BEEF-vdW predicts that GeTi$_2$ in I4/mcm has a calculated bandgap energy of 0.00 eV. PBEsol+SOC gives Ca3CePd4 in P4/mmm a magnetic moment of 0.07 μB/atom. HSE06 predicts that MnRh$_4$Zr$_5$ in P4/mmm has a calculated bandgap energy of 0.00 eV. HSE06+D3 predicts that Hf2Sn3S2Se8 in P3m1 has a calculated bandgap energy of 1.22 eV. MACE-MPA-0 (machine-learned potential) gives CdGaOY$_2$ in P4/mmm (remark: without LO-TO splitting) a highest phonon wavenumber at q = 0 (without LO–TO splitting) of 341 cm⁻¹. In experiments on Xe (solid) at ambient pressure, the band gap is 9.28 eV (ionization to conduction band bottom). optB88-vdW gives xenon in R$\bar{3}$m (at p = 4 GPa) a calculated bandgap energy of 6.48 eV. PBEsol gives ordered Zr$_{0.75}$Ti$_{0.25}$Sb in P3m1 an E$_{form}$ of -0.65 eV per atom. WC predicts that Bi$_2$Ge$_2$O$_7$ in C2/m has a volume per atom of 14.9 Å3/atom.